We ran RPBE//rev-vdW-DF2 on the reaction 2 RuCp2(g) + 6 SiH3Cl(g) → Ru2Si3(s) + 3 SiCl2(g) + 10 C2H2(g) + 9 H2(g) (remark: this method missed its lab check, putting depositions too far uphill) and found that its electronic contribution to the reaction energy is 20.23 eV, its reaction free energy at 200 °C with each gas at 1 bar is 8.95 eV, its reaction free energy at 300 °C with each gas at 1 bar is 6.87 eV and its reaction free energy at 400 °C with each gas at 1 bar is 4.76 eV.
We ran ωB97M-V/SMD//B3LYP-D4 on silicon–carbon bond scission by the OH⁻ ion in water for SiC or SiCO modeled as the cluster Si(OH)2F-CH2SiH3 (3 additional explicit water molecules, 1 M etchant, associative mechanism) (remark: this method missed its lab check) and found that its ΔG‡ at 25 °C (maximum rise in G from the reactants or any prior minimum) is 115.1 kJ mol⁻¹, its log10(k_Eyring/s⁻¹) per bond at 25 °C with 1 mol/L etchant is -7.4 and its per-bond log_10(k_TST/L mol⁻¹ s⁻¹) at 25 °C in the dilute limit is -3.7.
We ran rev-vdW-DF2 on SiCl4 adsorbed on Rh(211) and found that its ΔE_ZPE,ads is 0.01 eV, its net QTAIM charge on the adsorbate is 0.01 e, its work function change upon adsorption at one adsorbate per 1.07 nm² is -0.71 eV and its ω_max of the adsorbate (harmonic) is 597 1/cm.
When Si vacancy in Pd2Si [P-62m] (the 2c Si site) is calculated with PBEsol + dilute-defect thermodynamics (remark: not checked against measurements; the crystal distorts easily, so it may depend on the cell; a host atom left its site as it relaxed; may depend on the cell's size), the low-T effective defect formation energy, E_f^eff, for the on-stoichiometry crystal is 1.72 eV.
We ran r²SCAN on a Zn atom (bonded to 4 O; 2.89 Å from the defect) at an O vacancy (charge +2; the missing O was bonded to 1 In, 1 Ga and 1 Zn; nearest metals In at 2.8 Å, Zn at 2.9 Å, Ga at 3.1 Å, In at 3.3 Å and Ga at 3.5 Å) in amorphous In-Ga-Zn oxide (In:Ga:Zn = 2:3:1) (remark: not checked against measurements; a learned potential made the glass; includes a lasting rearrangement of the glass; without the cell's charged background, about 0.2 eV higher per unit of positive charge; with the core hole its sign may differ) and found that its Zn 1s XPS binding energy shift (initial-state approximation) referenced to the mean of all Zn sites in the defect-free film is 0.27 eV and its ΔEB(Zn 1s, initial state) with respect to the same site in the defect-free cell is 0.43 eV.
When the reaction Ir(Me-amd)* → Ir* + Me-amd* on Si-terminated IrSi(011) (axes b < a < c) (Me-amd: N,N'-dimethylacetamidinate) is calculated with optB88-vdW//rev-vdW-DF2 (remark: this method puts whole depositions too far uphill), the ΔE_rxn (species adsorbed separately) is 0.27 eV.
When the surface reaction Al(CH3CH(CH2)CH3)(ads) + H(ads) → Al(ads) + CH3CH(CH3)CH3(ads) on CoAl(110) with Al/Co termination is calculated with RPBE//rev-vdW-DF2 (remark: this method puts whole depositions too far uphill), the ΔE_rxn (species adsorbed separately) is 0.95 eV.
We ran ωB97M-V/SMD//B3LYP-D4 on the H3PO4-facilitated reaction of water with SiH(SiH3)(OH)-SiH3 (a silicon cluster model) that breaks the Si–Si bond in aqueous solution (3 additional explicit water molecules, 1 M etchant, associative mechanism) (remark: this method missed its lab check) and found that its complexation free energy at 25 °C (reactant complex minus separated reactants) is 15.6 kJ mol⁻¹, its relative Gibbs energy of TS1 (Si-O bond forming and H transfer, 25 °C, separated reactants taken as zero) is 94.5 kJ mol⁻¹, its G_rel of the intermediate (adduct, 25 °C, separated reactants as reference) is 94.1 kJ mol⁻¹, its ΔG‡ of TS2 for Si–Si scission with 2 H transfers at 25 °C, measured from the separated reactants is 105.7 kJ mol⁻¹ and its ΔG of the product complex vs. separated reactants (25 °C) is -70.1 kJ mol⁻¹.
When Ru(cymene)(tmm) adsorbed on Ru(0001) precovered with 5.0 H per nm² (1.59 nm² cell, cymene: p-cymene, tmm: trimethylenemethane) is calculated with RPBE//rev-vdW-DF2 (remark: the same calculation in rev-vdW-DF2 missed its lab check on clean surfaces; the search may have missed a lower arrangement of the layer), the binding energy to the surface (negative if bound) is 1.22 eV and the ΔE_ads relative to the clean surface (positive = weaker adsorption) is 0.19 eV.
We ran r2SCAN+rVV10 on a shorted capacitor of tetragonal (P4mm) BaTiO3 (001) between SrO-ended SrRuO3(001) electrodes (17 cation planes thick, ending in TiO2, at -2% biaxial strain, cubic perovskite SrRuO3 strained to fit the film, abrupt single-domain model, at the interface that the polarization points away from) (remark: not checked against measurements) and found that its areal density of Ti(film)–Sr(electrode) contacts is 26.5 per nm², its shortest Ti(film)–Sr(electrode) distance is 3.37 Å, its interatomic distance averaged over Ti(film)···Sr(electrode) contacts is 3.37 Å, its areal density of Ba(film)–Sr(electrode) contacts is 6.6 per nm², its shortest Ba(film)–Sr(electrode) distance is 3.96 Å and its interatomic distance averaged over Ba(film)···Sr(electrode) contacts is 3.96 Å.
When gaseous CH3F (name: fluoromethane) is calculated with binary-encounter-Bethe (BEB) theory on Hartree-Fock orbitals with an ωB97M-V threshold (remark: not checked against measurements), the total ionization cross section at an incident electron energy of 200 eV is 3.40 Å², the total ionization cross section at an incident electron energy of 500 eV is 2.14 Å² and the total ionization cross section at an incident electron energy of 1000 eV is 1.33 Å².
We ran r²SCAN on a pair made of substitutional Al and an O interstitial defect (Al_Si–O_i) in Si (net charge -1, C1 with pseudo-Cs symmetry) and found that its defect bond length d_O-Si from a single-k-point calculation in the 64-site supercell is 1.597 Å, its defect bond length d_Al-O from a single-k-point calculation in the 64-site supercell is 1.700 Å and its total spin moment m_spin is 0 μB.
When an O vacancy (charge +1; the missing O was bonded to 3 Ga; nearest metals Ga at 1.8 Å, Ga at 1.8 Å, Ga at 2.8 Å, Ga at 3.1 Å and Ga at 3.6 Å) in Ga2O3 with an amorphous structure is calculated with LAK on r2SCAN geometries (remark: not checked against measurements; a learned potential made the glass; this form is never the stable one in HSE06), the standard deviation of the full EPR spectrum due to In, Ga and H hyperfine splittings is 81.3 mT, the second-moment width √M2 of the full In, Ga and H ESR hyperfine envelope omitting the nucleus with the largest share of M2 is 33.2 mT and the unpaired-spin participation ratio relative to the cell size (about 180 atoms) is 0.038.
When slip by 1/3[-12-10] on (10-10) in InN [P63mc] (between atomic planes 2.05 Å apart, with 2×10²⁰ free electrons per cm³) is calculated with PBEsol on r2SCAN geometries (remark: not checked against measurements), the unstable stacking energy, atoms relaxed only perpendicular to the fault plane is 1409 mJ/m².
We ran rev-vdW-DF2 on Ir(111) under a methylated silica monolayer that faces it with 2 metal-bound oxygens and 2 hydroxyl groups per Si8O12 cell (as a model for low-κ dielectrics) (remark: not checked against measurements; an idealized interface) and found that its energy gained as the hydroxylated monolayer bonds to the metal and releases H2 (positive if favorable) is 0.128 J/m².
We ran r2SCAN+rVV10 on a surface W atom (bonded to 10 W, and to O of the adsorbate; 0.1 Å above the adsorbate-free surface's top heavy atom; one of 2 alike) beside intact adsorbed MeCHO on bare W(110) (coverage 0.88 per nm²) and found that its smallest bond length d(W–W) is 2.70 Å, its max. W-W bond distance is 3.19 Å and its W(surface)-O(adsorbate) bond distance is 2.21 Å.
When the band of the O-H stretch of OH bonded to Hf and Zr (one mode per cell) at the reacting site after the step O-H* + HfCl4 → O-HfCl3* + HCl on ZrO2(-111) (monoclinic, hydroxylated, 4.5 bridging OH/nm²) (cell area 1.3 nm²) is calculated with PBEsol (remark: not checked against measurements; the product may have lower forms; rough, from few k-points), the IR intensity per cell summed over both in-plane directions is 130 km/mol.
When a Zn atom (bonded to 4 O; 3.76 Å from the defect) at an O vacancy holding one H (charge +1; as H on metal; the missing O was bonded to 4 Zn; nearest metals Zn at 1.8 Å, Zn at 1.9 Å, Zn at 1.9 Å, Zn at 2.7 Å and Ga at 3.8 Å) in amorphous GaZnO_x (Ga/Zn = 1/5) is calculated with r²SCAN (remark: such values missed their lab check; a learned potential made the glass; the sign means little, as η is near 1), the ⁶⁷Zn quadrupolar coupling constant C_Q is -24.5 MHz and the η (EFG) is 0.93.
When an O atom (neighbours Ga at 1.83 Å (which has 4 O), Zn at 1.89 Å (4 O), Ga at 2.00 Å (4 O), In at 2.65 Å (6 O); 2.06 Å from the defect) at an O vacancy (charge +2; the missing O was bonded to 2 Ga and 1 Zn; nearest metals Ga at 1.9 Å, Zn at 1.9 Å, Ga at 2.0 Å, Zn at 3.2 Å and Zn at 3.3 Å) in a-InGaZnO4 (cooling rate 3 K/ps) is calculated with r²SCAN (remark: not checked against measurements; a learned potential made the glass; without the cell's charged background, about 0.2 eV higher per unit of positive charge; with the core hole its sign may differ), the O 1s XPS binding energy shift (initial-state approximation) referenced to the mean of all O sites in the defect-free film is 0.47 eV and the ΔEB(O 1s, initial state) with respect to the same site in the defect-free cell is 0.60 eV.
We ran HSE06 on a Ge dangling bond (backed by two Ge and one O) with P in place of the Ge near the interface of HfO2 on Ge(001) (0.3 Å inside the Ge from interface 2, where its bottom (001) surface meets HfO2) (remark: one site in one model; one charge is only metastable; this method missed its lab check) and found that its (0/-1) charge transition level above the Ge VBM is 1.06 eV.
We ran RPBE on r2SCAN+rVV10 geometries on one Ta atom on an ideal, vacancy-free GaSe ML membrane (freestanding) (remark: the same calculation in r2SCAN+rVV10 missed its lab check; a lower state that displaces an atom of the sheet isn't counted) and found that its binding strength at the deepest site, measured from the isolated atom (positive if bound) is 3.99 eV.
We ran HSE06 ΔSCF on a C atom (bonded to 1 N at 1.54 Å and 3 Si at 1.90 to 1.94 Å; bonded to the added N; 3.7 Å into the 4H-SiC from the interface at the Si face (0001) of 4H-SiC) at a C vacancy with 3 N in place of 3 Si beside it (charge -3; 3.8 Å into the 4H-SiC from the interface at the Si face (0001) of 4H-SiC) in a stack of SiO2 on the polar faces of 4H-SiC (remark: atoms' shifts narrowly missed their lab check; one small model of the interface; includes a wider rearrangement of the stack; atoms move off their sites) and found that its ΔEB(C 1s) relative to the same atom in the defect-free system is 0.37 eV.
We ran PBEsol on HSE06 geometries on a pair made of a Cu dopant on a Zn site and a missing Zn atom (Cu_Zn–V_Zn) in OZn (charge -1, spin 1, about Cs symmetry, nucleus: Zn with 4 O at 1.96 to 2.01 Å, 3.28 Å from the atom with the most spin, mean of 2 alike) (remark: the isotropic part lacks core polarization) and found that its ⁶⁷Zn Fermi contact parameter a is -2.17 MHz and its ⁶⁷Zn anisotropic hyperfine constant b (A∥ = a + 2b) is -0.39 MHz.
We ran a mean-field microkinetic model on optB88-vdW//rev-vdW-DF2 (worse than guessing on published processes) on the Co(acac)3/SiH3Cl thermal ALD process for CoSi on CoSi(100) with mixed Co/Si termination (doses: 10 Pa for 2 s then 100 Pa for 10 s, with 5 s purges, acac: acetylacetonate) (remark: this model missed its lab check; the model has no sink for the precursor's carbon, so any that stays limits growth; no growth of CoSi, with solid SiO2 favoured; that may be false, as this functional puts deposition too far uphill) and found that its net Co deposition per ALD cycle at 300 °C is 0.00 atoms/nm² and its net Si deposition per ALD cycle at 300 °C is 0.00 atoms/nm².
When a pair made of a F dopant on an O site and a H interstitial defect (F_O–H_i) in quartz (O2Si) [P3_221, trigonal] (charge -1, spin 1/2, about C1 symmetry, nucleus: O with 2 Si at 1.59 to 1.71 Å, 3.02 Å from the atom with the most spin) is calculated with HSE06 (remark: this charge is never the stable one), the oxygen-17 hyperfine interaction tensor eigenvalue closest to zero is -6.93 MHz, the intermediate-magnitude principal value of the ¹⁷O hyperfine tensor is -7.06 MHz, the ¹⁷O HFC principal value Aii (greatest in magnitude) is -16.7 MHz and the core spin-polarisation contribution to A_iso(¹⁷O) is 1.99 MHz.
We ran HSE06 on r2SCAN+rVV10 geometries on w-AlN:In with In at 16.7% of cation sites, located in every other (0001) cation plane (free of stress, Al40In8N48 per cell, coherent 180° polarization switching through the hexagonal layered form) (remark: not checked against measurements) and found that its ferroelectric switching barrier is 333.2 meV per formula unit.
When an adsorbed tantalum atom on the Al-terminated (101) facet of Al3Ta in the D0_22 phase (most stable termination, unreconstructed) is calculated with r²SCAN (remark: not checked against measurements; its lowest form is Ta on Al's site plus Al adatom; a lower path may exist; this ideal face wouldn't be stable in equilibrium), the Vineyard hopping prefactor ν across [010] is 4.6 THz and the abs(ν‡), imaginary mode at the transition state, across [010] is 1.2 THz.
When the aqueous oxidation of the Si-As bond of Si(OH)3-AsH2 (a cluster model of arsenic-doped silicon) by peracetic acid (3 further explicit waters, etchant at 1 mol/L, multistep oxidation) is calculated with ωB97M-V/SMD//B3LYP-D4 (remark: this method missed its lab check), the ΔG of the product complex vs. separated reactants (25 °C) is -387.9 kJ mol⁻¹.
When a two-atom system of uncharged Ar and Ti in free space (lowest-energy electronic solution found, vs. two non-interacting atoms) is calculated with scalar-relativistic ωB97M-V (remark: not checked against measurements), the E_int at R = 3 Å is 0.209 eV.
When the dissociation of Ta(N(CH3)2)(NH3)* into Ta(NH3)* and N(CH3)2* on N-terminated ε-TaN(10-11) is calculated with harmonic transition-state theory on r2SCAN+rVV10//rev-vdW-DF2 (remark: the same calculation in rev-vdW-DF2 missed its lab check on barriers), the 200 °C forward rate constant, log10(k/s⁻¹) is 2.7, the 300 °C forward rate constant, log10(k/s⁻¹) is 4.4, the 400 °C forward rate constant, log10(k/s⁻¹) is 5.7 and the log₁₀(k_−1/s⁻¹), reverse step, per site with θ = 1 for each reacting adsorbate, T = 300 °C is 5.7.
When an ordered monolayer of the phosphonic acid C2H7O3P (R-PO(OH)2 → RPO3H* + ½ H2, R = ethyl) on bare Co(0001) (3.81 molecules per nm², 1 per cell) is calculated with rev-vdW-DF2 (remark: not checked against measurements; uncertain by about 0.2 μB), the coating-induced spin moment change of the ferromagnetic slab is 0.0 μB per molecule.
When gaseous Mo(allyl)2⁻ (quartet, anion of: bis(allyl)molybdenum) is calculated with r2SCAN-D4//ωB97X-D3(BJ) (remark: a ground state's spin is unsure), the doublet–quartet electronic energy gap (ED − EQ) is 0.09 eV.